WC run on rhombohedral Pt3SeS5 (R3, No. 146) (remark: doubtful: it includes the strain energy of another functional's geometry) finished: formation energy = -0.40 eV atom⁻¹
r²SCAN run on trigonal WMo2S2Te4 (P3m1, No. 156) (remark: doubtful: it includes the strain energy of another functional's geometry) finished: formation energy = -0.41 eV atom⁻¹
r²SCAN run on orthorhombic Sr2SnSb2 (Immm, No. 71) finished: formation energy = -0.87 eV atom⁻¹
PET-OMat-S (machine-learned potential) run on IrAg2Ni (I4/mmm) finished: formation energy = 0.45 eV atom⁻¹
r²SCAN run on MoMn3Se4 (P-43m) (remark: doubtful) finished: formation energy = -0.66 eV atom⁻¹
DFT-LDA run on rhombohedral tin sesquiselenide (R-3m, No. 166) (remark: doubtful: it includes the strain energy of another functional's geometry) finished: formation energy = -0.35 eV atom⁻¹
GGA-PBEsol run on tetragonal WNi2Ga (P4/mmm, No. 123) finished: formation energy = -0.20 eV atom⁻¹
PBEsol+D3 run on trigonal CdSnCl6 (P312, No. 149) finished: formation energy = -1.14 eV atom⁻¹